Computed values

At the r²SCAN+rVV10 level, a freestanding Hf₀.₅Zr₀.₅O₂ membrane with (100) faces and 7 cation layers, derived from the antipolar orthorhombic Pbca polymorph (clean slab, Hf and Zr on alternating planes, indexed to a 10.0 × 5.2 × 5.1 Å bulk cell) (remark: not checked against measurements) shows a spacing between cation layers 1 and 2 (counted from the face with the higher vacuum level) of 2.613 Å, a spacing between cation layers 2 and 3 (counted from the face with the higher vacuum level) of 2.525 Å, a spacing between cation layers 3 and 4 (counted from the face with the higher vacuum level) of 2.690 Å, a spacing between cation layers 4 and 5 (counted from the face with the higher vacuum level) of 2.317 Å, a spacing between cation layers 5 and 6 (counted from the face with the higher vacuum level) of 2.703 Å and a spacing between cation layers 6 and 7 (counted from the face with the higher vacuum level) of 2.264 Å.
At the r²SCAN+rVV10 level, a free-standing (111) slab of polar orthorhombic (Pca21) ZrO₂ with 5 cation layers (polar direction c, at the film's own equilibrium in-plane lattice, areas of the bulk-truncated cell, no surface passivation) (remark: not checked against measurements) shows a spacing between cation layers 1 and 2 (counted from the polarization's positive face) of 2.989 Å, a spacing between cation layers 2 and 3 (counted from the polarization's positive face) of 3.021 Å, a spacing between cation layers 3 and 4 (counted from the polarization's positive face) of 3.021 Å and a spacing between cation layers 4 and 5 (counted from the polarization's positive face) of 3.006 Å.